## surface-hydroxylated m-HfO2(-111) (2.3 OH_t and 2.3 OH_br per nm²), surface Hf atom (bonded to 6 O, and to O of the adsorbate; 1.6 Å below the adsorbate-free surface's top heavy atom) beside intact adsorbed SiMe3(OMe), at a coverage of 0.76/nm²
r2SCAN ΔSCF on r2SCAN+rVV10 geometries results
remark: its lab check passed, but had no case like this; its calibration, in a metal, may not carry over; at best metastable, as a reacted form is lower; less sure for a transition metal in a compound
Hf 4f7/2 binding energy (referenced to the vacuum level of the adsorbate-free surface, calibrated to one measured line): 21.60 eV